Simulation summary

SrPtZnAs2 (space group I-4m2, #119)
functional: PET-MAD-S 1.6 (machine-learned potential)
volume: 20.8 Å³/atom

GaAl3BP5 (space group R3m, #160), -1% biaxial strain in the (10-10) plane
functional: r2SCAN
hole mass (harmonic mean over directions): 0.325 m_e
energy relative to the unstrained cell: 2.465 meV/atom
mean in-plane stress, positive in tension: -2.102 GPa

MnGeTe4 (space group C2/m, #12)
functional: PBEsol+DMFT
largest lasting moment of a d shell in the paramagnet: 3.704 μB
largest instantaneous moment of a d shell: 3.893 μB

Ge2H4O2SSe (space group Pc), at 4 GPa
functional: r²SCAN+D3(BJ)-ATM
hole mass (harmonic mean over directions): 1.045 m_e

ilmenite-type zinc metatitanate, +1% biaxial strain in the (0001) plane
functional: r2SCAN
electron effective mass: 3.19 m_e

Ti6InSn (space group Pmm2, #25)
functional: HSE06
remark: doubtful: it includes the strain energy of another functional's geometry
formation energy: -0.23 eV/atom

Zr4PbCdC2 (space group P-6m2, #187)
functional: r2SCAN
reflectance at 589 nm: 48.43 %
refractive index at 589 nm: 2.688
extinction coefficient at 589 nm: 2.692
refractive index at 193 nm: 2.006
extinction coefficient at 193 nm: 2.201

Cd7S2Se2Te3 (space group R-3m, #166)
functional: r2SCAN
volume: 24.4 Å³/atom